DFT results

At the HISS level, C_O with added H near the a-Al₂O₃/a-InGaZn₄O₇ interface (a-Al₂O₃ side of interface 1, d = 0.3 Å) (remark: one site in one model; the passivant doesn't stay bonded at the defect; a nearby site is lower; a lower state of another sort isn't counted; includes a wider rearrangement of the stack; an unsure charge correction; the same calculation in HSE06 missed its lab check) shows a defect level (+7/+3) above EV of a-InGaZn₄O₇ of 2.43 eV.
At the HISS level, substitutional La on an Hf site near the amorphous HfO₂/amorphous InGaZn₄O₇ interface (z = 0.8 Å into a-HfO₂ (z = 0 at interface 1), bonding neighbors: 5 O) (remark: one site in one model; a metastable level in HSE06; the same calculation in HSE06 missed its lab check) shows a defect level (0/-1) above EV of a-InGaZn₄O₇ of 1.55 eV.